First-principles data

[DFT-r2SCAN] Zr4Rh2B11 in R-3m, (0001) surface: surface energy σ = 2.15 J m⁻²
[DFT-r2SCAN] BaSi₄O₉ in Pbcm, #57: ΔHf = -3.09 eV atom⁻¹